DFT-r2SCAN run on initially bare monoclinic HfO2(-111), after adding 10.7 HF per nm², one impact of a neutral 25 eV Ar atom, 0 K slab, normal-incidence trajectory whose line lies 1.26 Å from H 0.3 Å under the top and 1.79 Å from F 0.2 Å under the top (remark: not checked against measurements; a longer run might end differently; one trajectory, not a mean) finished: total-energy difference, final state (relaxed slab, departed species at rest) minus initial state (undisturbed slab, free projectile) = 3.51 eV
PBEsol on r2SCAN geometries run on Si(111), with one H on each top Si atom, after 5.2 exchanges per nm² of H for F, one impact of a neutral 50 eV Ar atom, incident along the normal, on a line that passes 1.28 Å from F 1.6 Å above the top and 1.25 Å from Si 0.1 Å below the top, slab at 0 K (remark: not checked against measurements; a longer run might end differently; one trajectory, not a mean) finished: long-term energy change, relaxed Ar-bearing slab and sputtered species at rest, relative to the intact slab plus the free Ar projectile = 10.10 eV
DFT-r2SCAN run on β-Si3N4(0001) with surface densities of 6.0 nm⁻² for NH2 and 6.0 nm⁻² for NH, one impact of a neutral 25 eV Ar atom, incident along the normal, aimed at a point 0.1 Å from the highest Si atom, on a line that passes 0.52 Å from H 0.9 Å above the top and 0.98 Å from N at the top, slab at 0 K (remark: not checked against measurements; one trajectory, not a mean) finished: total-energy difference, final state (relaxed slab, departed species at rest) minus initial state (undisturbed slab, free projectile) = 1.56 eV
RPBE on r2SCAN geometries run on MoS2 monolayer, one impact of a neutral 5 eV F atom, incident along the normal, aimed at a point 0.1 Å from the highest Mo atom, on a line that passes 1.77 Å from S at the top and 1.80 Å from S at the top, slab at 0 K (remark: not checked against measurements; one trajectory, not a mean) finished: long-term energy change, relaxed F-bearing slab and sputtered species at rest, relative to the intact slab plus the free F projectile = -1.32 eV
DFT-r2SCAN run on bare amorphous Al2O3, one impact of a neutral 50 eV Ar atom, 0 K slab, normal-incidence trajectory whose line lies 0.83 Å from O 1.5 Å under the top and 1.21 Å from Al 1.9 Å under the top (remark: not checked against measurements; one trajectory, not a mean; a learned potential made the glass) finished: long-term energy change, relaxed Ar-bearing slab and sputtered species at rest, relative to the intact slab plus the free Ar projectile = 4.27 eV